First-principles data

Formula & Symmetry & Method & Remark & Mixing energy relative to Cd$_2$AlNO$_2$ and Cd$_2$AlPO$_2$ in the Cmc21 structure [meV per atom] \\
\hline
Al$_2$Cd$_4$PNO$_4$ & Cm & HSE06 & doubtful: it includes the strain energy of another functional's geometry & 36.12 \\